* SiC (space group P-6m2): RPBE (remark: doubtful: it includes the strain energy of another functional's geometry) energy per atom referenced to form 1 in space group P63mc 1380 meV per atom